When the protonolysis reaction Al(C2H5)2(CH3O)(g) + CH3OH(g) → Al(C2H5)(CH3O)2(g) + C2H6(g) is calculated with ωB97M-V//ωB97X-D3(BJ), the enthalpy of reaction at 298 K is -146.5 kJ/mol, the reaction Gibbs free energy (T = 100 °C, p = 1 bar) is -140.8 kJ/mol, the reaction Gibbs free energy (T = 200 °C, p = 1 bar) is -139.0 kJ/mol, the reaction Gibbs free energy (T = 300 °C, p = 1 bar) is -137.0 kJ/mol and the reaction Gibbs free energy (T = 400 °C, p = 1 bar) is -134.9 kJ/mol.